crystal	case	theory	remark	result
slab model of the orthorhombic Pca21 HfO₂ (010) surface (free-standing, 6 cation layers)	polar c axis, coverage of 1 HCl per 26 Å² on each face	r²SCAN+rVV10	not checked against measurements	surface energy σ (mean of both faces, relative to the crystal and free HCl at 0 K) 0.95 J/m²; relative energy (references: bulk monoclinic P21/c and free HCl, 0 K) 305.4 meV per cation; total energy of the corresponding bulk phase relative to the bulk m-phase (P21/c) 44.8 meV per cation; binding energy per adsorbed HCl relative to the pristine film (negative for favorable binding) -2.264 eV
slab model of the orthorhombic Pca21 Hf₀.₅Zr₀.₅O₂ (010) surface (free-standing, 6 cation layers)	c-axis polarization, alternating hafnium and zirconium planes, NH₃ uptake of 2 per 27 Å² per side	one-shot HSE06 on r²SCAN+rVV10 orbitals and geometries	not checked against measurements	surface energy σ (mean of both faces, relative to the crystal and free NH3 at 0 K) 0.60 J/m²; relative energy (references: bulk monoclinic P21/c and free NH₃, 0 K) 231.3 meV per cation; total energy of the corresponding bulk phase relative to the bulk m-phase (P21/c) 66.1 meV per cation; binding energy per adsorbed NH₃ relative to the pristine film (negative for favorable binding) -1.024 eV
a free-standing (101) film of 7 cation layers cut from monoclinic (P21/c) ZrO2	bare	one-shot HSE06 on r²SCAN+rVV10 orbitals and geometries	not checked against measurements	surface energy σ (mean of both faces) 1.57 J/m²; energy measured from that of the bulk P21/c monoclinic structure 582.1 meV per cation